First-principles data

## Ni5Co2Sn (I4/mmm)
hybrid DFT (HSE06) results
density of states within about 0.2 eV of the Fermi energy: 0.371 states/eV per atom
spin polarization near the Fermi level: -35.87 %
max. atomic spin moment ms: 2.265 μB

## orthorhombic Sn₂MgSrSe₄ (Cmmm)
PET-OMAD-S (machine-learned potential) results
arithmetic mean of the Voigt and Reuss shear moduli: 25.53 GPa
modulus of elasticity (Hill average): 65.77 GPa
ν (Hill average): 0.288
longitudinal wave velocity of the polycrystalline aggregate: 3.986 km s⁻¹
transverse elastic wave velocity in the polycrystal: 2.174 km s⁻¹
Debye temperature from elastic constants: 245.1 K

## Al3NiPt (P3m1)
PET-OMat-S (machine-learned potential) results
mean atomic volume: 15.1 Å^3/atom

## tetragonal Zn₄PbSe₅ (I4/mmm)
DFT-LDA results
density of states within about 0.2 eV of the Fermi energy: 0.158 states/eV per atom

## orthorhombic WV₂Si₆ (C222), +1% uniaxial strain along [001]
DFT (r2SCAN) results
length of lattice vector a: 4.570 Å
b: 7.889 Å
cell length c: 6.431 Å
ρ: 6.505 g/cm3
mean distance to the closest neighbouring atom: 2.491 Å
smallest first-neighbour distance of tungsten: 2.563 Å

## rhombohedral Sc₂SbS (R-3m), on the lattice of Sc2BiS
hybrid DFT (HSE06) results
density of states within about 0.2 eV of the Fermi energy: 0.382 states/eV per atom
⟨vF⟩: 5.690 10⁵ m/s
arithmetic mean of the Voigt and Reuss shear moduli: 50.73 GPa
modulus of elasticity (Hill average): 124.2 GPa
elastic modulus C11: 132.7 GPa
elastic modulus C12: 34.02 GPa

## Sr2AgO2Br (R-3m)
SCAN results
mean atomic volume: 23.1 Å^3/atom

## NbVO5 (Cc), +2% uniaxial strain along [010]
LAK results
directional harmonic mean hole mass ⟨1/mh*⟩⁻¹: 2.371 m₀